First-principles data

Q: What does r2SCAN+SOC give for lead on the titanium site (Pb_Ti) (site 2 of 2) in hafnium zirconium titanium nitride HfZrTi2N4 in P4mm (1 in every 8 substituted)?
A: The substitution energy is 7.86 eV.

Task: estimate the MS-B86bl result for Ge substituting for In in La3Ir8In in R3m (1 in 4).
Answer: density of electronic states g(E) within roughly 0.4 eV on either side of the Fermi level 0.875 states/eV per atom

Task: estimate the optPBE-vdW result for a neutral aluminum monovacancy (V_Al) (site 1 of 2) in scandium aluminum nitride ScAl4N5 in I-4m2 (relative to the pure elements, supercell of 50 atoms) (remark: doubtful: it includes the strain energy of another functional's geometry).
Answer: E_form 9.13 eV

Task: estimate the DFT-r2SCAN result for the intermetallic Ti5Rh4Pd (110) surface in P4/mmm (8.2 Å thick film).
Answer: surface energy 1.92 J m-2

Q: What does DFT-r2SCAN give for gallium on the mercury site (Ga_Hg) in magnesium cadmium mercury telluride MgCdHg2Te4 in I-42m (1 in every 8 substituted)?
A: The substitution energy is 0.28 eV.

Q: What does PBEsol+DMFT give for Ni2CuTe2S4 in Cm?
A: The calculated electronic band gap is 0.00 eV.

Task: estimate the DFT-HSE06 result for a neutral phosphorus-on-arsenic antisite (P_As) (site 1 of 2) in In6P3As2Sb in P1 (relative to the pure elements, supercell of 36 atoms) (remark: doubtful: it includes the strain energy of another functional's geometry).
Answer: E_form 0.06 eV

Task: estimate the vdW-DF-cx result for the tungsten arsenide WAs2 in C2/m.
Answer: density of electronic states g(E) within roughly 0.4 eV on either side of the Fermi level 0.406 states/eV per atom

Q: What does HSE06+D3(BJ) give for sulfur on the iodine site (S_I) (2-fold site) in PoI4 in P-1 (1 in every 24 substituted)?
A: The calculated occupied-unoccupied gap is 1.345 eV, the total spin moment ms of the cell is 1 Bohr magnetons and the maximum site-projected spin moment is 0.428 Bohr magnetons.

Task: estimate the DFT-HSE06 result for selenium on the tellurium site (Se_Te) in scandium silver telluride ScAgTe2 in P-3m1 (x_Se = 25%).
Answer: unit-cell parameter a 4.123 Å, unit-cell edge length c 6.897 Å, avg. dopant–NN distance (6 neighbors) 2.878 Å and volumetric strain based on volume per atom -4.287 %

Task: estimate the DFT-PBEsol result for a neutral S vacancy (site 1 of 3) in MgZn5S3Te3 in P3m1 (36-atom cell).
Answer: calculated maximum gap around the Fermi energy 0.357 eV and calculated occupied-unoccupied gap 0.357 eV

Q: What does DFT-PBEsol give for a (11-20)-oriented surface of europium aluminum germanide EuAl2Ge2 in P-3m1 (8.4 Å thick film)?
A: The density of electronic states g(E) within roughly 0.2 eV on either side of the Fermi level is 0.498 states/eV per atom, the spin polarisation of the electronic states near the Fermi level is 83.35 % and the maximum site-projected spin moment is 6.841 Bohr magnetons.